Computed values

MoNiSi, (110) film, about 10 Å thick (on the ordered crystal's own axes), with Cr for the outermost Mo
functional: PBE
density of states within about 0.2 eV of the Fermi level: 1.022 states/eV per atom
spin polarisation near the Fermi level: 42.51 %
largest spin moment on one atom: 3.279 μB

TiVGe2Si2 (C2), (100) surface, 8.3 Å film
functional: LDA
density of states within about 0.2 eV of the Fermi level: 0.659 states/eV per atom

monoclinic Cu2NiPt (C2/m), (010)-oriented surface, 3.9 Å thick film
functional: optB88-vdW
density of states within about 0.2 eV of the Fermi level: 0.916 states/eV per atom
spin polarisation near the Fermi level: -47.66 %
largest spin moment on one atom: 0.700 μB

C11b WSi2, (001)-oriented surface, 11.7 Å thick film
functional: r2SCAN+SOC
density of states within about 0.2 eV of the Fermi level: 0.376 states/eV per atom

rhombohedral Ba2P (R-3m), (10-11)-oriented surface, 3.9 Å thick film
functional: PBEsol
density of states within about 0.2 eV of the Fermi level: 0.773 states/eV per atom

MnP-type NiSi, (100)-oriented surface, 7.8 Å thick film
functional: PBE
density of states within about 0.2 eV of the Fermi level: 0.561 states/eV per atom

tetragonal Be2CaGe2 (P4/nmm), (100)-oriented surface, 5.9 Å thick film
functional: RPBE+D3
remark: doubtful
density of states within about 0.2 eV of the Fermi level: 0.452 states/eV per atom

Fe3Re, thin film exposing the (0001) face, ~10 Å thick ({0001} of the parent hexagonal lattice), outermost Fe replaced by Ru
functional: PBEsol
remark: doubtful
density of states within about 0.2 eV of the Fermi level: 1.038 states/eV per atom

hexagonal ordered Ta0.5Nb0.5N (P-6m2), (11-20)-oriented surface, 6.0 Å thick film
functional: PBE
density of states within about 0.2 eV of the Fermi level: 0.591 states/eV per atom

orthorhombic Hf2CSi (Pmn2_1), (100)-oriented surface, 6.4 Å thick film
functional: r2SCAN
density of states within about 0.2 eV of the Fermi level: 0.316 states/eV per atom

cubic NiCu3 (Pm-3m), (111)-oriented surface, 4.1 Å thick film
functional: PBE
remark: doubtful
density of states within about 0.2 eV of the Fermi level: 0.661 states/eV per atom

rhombohedral Ga2Li3 (R-3m)
functional: LDA
density of states within about 0.2 eV of the Fermi level: 0.192 states/eV per atom

tetragonal IrLaGe3 (I4mm), (100)-oriented surface, 4.4 Å thick film
functional: r2SCAN
remark: doubtful
density of states within about 0.2 eV of the Fermi level: 0.619 states/eV per atom

trigonal In2CuAu (P-3m1), (10-10)-oriented surface, 14.6 Å thick film
functional: AM05
remark: doubtful
density of states within about 0.2 eV of the Fermi level: 0.377 states/eV per atom

orthorhombic CuCoSi2 (Pmc2_1)
functional: PBE
density of states within about 0.2 eV of the Fermi level: 0.320 states/eV per atom

Sn2CuAu, thin film exposing the (10-10) face, ca. 7 Å thick
functional: PBE
density of states within about 0.2 eV of the Fermi level: 0.651 states/eV per atom

WMo6 (R-3), (11-20) surface, 5.9 Å film
functional: PBE
density of states within about 0.2 eV of the Fermi level: 1.043 states/eV per atom

hexagonal CuNb (P6_3/mmc), (10-10)-oriented surface, 10.3 Å thick film
functional: PBE
density of states within about 0.2 eV of the Fermi level: 0.773 states/eV per atom

orthorhombic NiTiGeSi (Pmn2_1), (100)-oriented surface, 7.6 Å thick film
functional: PBE
density of states within about 0.2 eV of the Fermi level: 0.487 states/eV per atom

hexagonal ScY (P-6m2)
functional: PBE
density of states within about 0.2 eV of the Fermi level: 1.955 states/eV per atom
mean Fermi velocity: 2.363 10⁵ m/s

Hg3Li, thin film exposing the (0001) face, ~7 Å thick, outermost Hg replaced by Zn
functional: PBEsol
remark: doubtful
density of states within about 0.2 eV of the Fermi level: 0.461 states/eV per atom

MnO, thin film exposing the (001) face, ~11 Å thick, outermost Mn replaced by Mg
functional: PW91
density of states within about 0.2 eV of the Fermi level: 0.259 states/eV per atom
spin polarisation near the Fermi level: 34.60 %
largest spin moment on one atom: 4.424 μB

LiMnAs (P4/nmm), (100) surface, 5.7 Å film
functional: PBE
remark: not the ground state; doubtful
density of states within about 0.2 eV of the Fermi level: 0.391 states/eV per atom
spin polarisation near the Fermi level: 28.27 %

monoclinic TaHfS2Te2 (P2/m), freestanding sheet, 1L
functional: LDA
density of states within about 0.2 eV of the Fermi level: 0.520 states/eV per atom